Simulation summary

* NaFe3Pd2O9 in R-3c: r²SCAN+U, by a search for non-collinear orders net moment μ_net with unconstrained spin directions 0.00 μB per formula unit
* triclinic KFeH4P4O14 in P-1: r²SCAN+U+rVV10, by a search for non-collinear orders net moment μ_net with unconstrained spin directions 0.00 μB per formula unit
* Fe3In2GaO9 in P63/mcm: r²SCAN+U, by a search for non-collinear orders net moment μ_net with unconstrained spin directions 0.00 μB per formula unit
* FeOBr in Pca21: r²SCAN+U+rVV10, by a search for non-collinear orders net moment μ_net with unconstrained spin directions 0.00 μB per formula unit
* hexagonal Cu5FeRh6O13 in P-6m2: r²SCAN+U, by a search for non-collinear orders net moment μ_net with unconstrained spin directions 0.00 μB per formula unit
* orthorhombic MgFe2Ni3Sb3 in Imm2: r²SCAN, by a search for non-collinear orders net moment μ_net with unconstrained spin directions 6.62 μB per formula unit
* Ni7Fe10O24 in C2/m: r²SCAN, by a search for non-collinear orders net moment μ_net with unconstrained spin directions 0.00 μB per formula unit
* hexagonal BiFeO3 (bismuth iron oxide) in P6_3cm: r²SCAN+rVV10, by a search for non-collinear orders net moment μ_net with unconstrained spin directions 0.00 μB per formula unit